At the hybrid DFT (HSE06) level, neutral Hf_As in trigonal Hf₆CuAs₂ [#157] (27-atom cell, from the pure elements) (remark: doubtful: it includes the strain energy of another functional's geometry) shows an E_f of 4.7 eV. At the r2SCAN+D3(BJ) level, triclinic Au₂N₄TeSe [#1] (remark: doubtful) shows a hole effective mass (harmonic mean over directions) of 1.609 m₀. At the DFT (r2SCAN) level, cubic Nb₆IrAu [#200] shows a calculated density of 11.31 g cm⁻³, a mean nearest-neighbour distance of 2.629 angstrom, a length of lattice vector a of 5.180 angstrom and a mean Nb–neighbor distance (14 nearest neighbors) of 3.010 angstrom. According to DFT (PBEsol), Si_Zn in chalcopyrite ZnGeAs₂ [#122] (1 in 16) (remark: doubtful) has a substitution energy of 1.4 eV. According to hybrid DFT (HSE06), the (110) surface plane of tetragonal La₃Zn₂Al [#123] (10.4 Å film) has a D(E) averaged from about 0.2 eV below to about 0.2 eV above EF of 0.702 states/eV per atom. At the DFT (PBEsol) level, NiPd3Cu2Sn2 [Pmmm] shows an enthalpy of formation of -0.3 eV atom⁻¹. At the WC level, Ce_Ti (6-fold site) in ε-TiO (16.7% Ce) (remark: doubtful: the average over energy may be far from the value at the Fermi level itself, and can even change the other way) shows a D(E) averaged from about 0.4 eV below to about 0.4 eV above EF of 0.820 states/eV per atom. At the DFT (r2SCAN) level, neutral V_Ti in tetragonal TiPd₆Bi [#123] (32-atom cell) (remark: doubtful: the average over energy may be far from the value at the Fermi level itself, and can even change the other way) shows a D(E) averaged from about 0.4 eV below to about 0.4 eV above EF of 0.479 states/eV per atom. According to DFT (PBEsol), triclinic ZnAlGaSeTe₃ [#1] has an enthalpy of formation of -0.4 eV atom⁻¹. At the r2SCAN+SOC level, tetragonal Y₄ScS₄ [#87] shows a D(E) averaged from about 0.4 eV below to about 0.4 eV above EF of 0.559 states/eV per atom. According to DFT (r2SCAN), the (101̄0) surface plane of hexagonal Mn₂ZnC [#194] (12.2 Å film) has a mean nearest-neighbour distance of 2.129 angstrom, a film thickness (nucleus to nucleus) of 11.48 angstrom and a minimum distance between any two atoms of 1.953 angstrom. At the DFT (r2SCAN) level, the (100) surface plane of orthorhombic YGa₄ [#74] (4.4 Å film) shows a D(E) averaged from about 0.2 eV below to about 0.2 eV above EF of 0.380 states/eV per atom. According to DFT (PBEsol), neutral V_Ga (site 1 of 5) in trigonal Ga₅AlP₅As [#156] (48-atom cell, from the pure elements) (remark: doubtful) has an E_f of 4.1 eV. At the DFT (PBEsol) level, orthorhombic PdAu₄SnAs₂ [#71] shows a mean Pd–neighbor distance (9 nearest neighbors) of 2.851 angstrom. At the WC level, neutral V_N (next to 1 Al, 4 Sc and 1 Y) in monoclinic Y₃Sc₄AlN₈ [#3] (32-atom cell, from the pure elements) (remark: doubtful: it includes the strain energy of another functional's geometry) shows an E_f of 3.6 eV. At the DFT (LDA) level, Cu_V in rhombohedral Sr₃V₂O₈ [#166] (1 in 4) (remark: doubtful: the moment doesn't fit the electron count, so bands are partly filled on this k-mesh) shows a calculated max. energy gap near EF of 2.433 eV and a calculated energy of the lowest unoccupied state relative to the highest occupied state of 0.000 eV. Experimentally, undoped Sr3V2O8 (rhombohedral, R-3m) has an optical gap of 3.85 eV (fundamental absorption boundary, optical absorption). According to hybrid DFT (HSE06), the (11-20) surface of SrTiSb2 [R-3m] (6.2 Å film) has a calculated energy band gap of 0.0 eV. At the DD-r2SCANH level, orthorhombic AsOF [#33] shows a calculated max. energy gap near EF of 7.514 eV and a calculated energy of the lowest unoccupied state relative to the highest occupied state of 7.514 eV. According to optB88-vdW, a neutral In-on-Sc antisite (site 1 of 2) in Sc4InGeC2 [P-6m2] (32-atom cell, from the pure elements) (remark: doubtful: it includes the strain energy of another functional's geometry) has an E_f of 2.8 eV. At the SG4 level, tetragonal Mg₈In [#139] shows a D(E) averaged from about 0.4 eV below to about 0.4 eV above EF of 0.398 states/eV per atom. At the DFT (PBEsol) level, the (110) surface plane of tetragonal Ru₄FeIr₄ [#139] (11.3 Å film) shows a γ_surf of 3.5 J m-2. At the DFT (PBEsol) level, the (001) surface plane of monoclinic Sr₂VN₃ [#15] (6.1 Å film) shows an ionisation energy of 3.8 eV. At the PET-MAD-S 1.6 (machine-learned potential) level, the (10-10) surface of HfTaN2 [P-3m1] (10.3 Å film) shows a γ_surf of 0.7 J m-2. According to hybrid DFT (HSE06), the (110) surface plane of tetragonal NiCuZnAl [#99] (6.1 Å film) has a calculated energy band gap of 0.0 eV.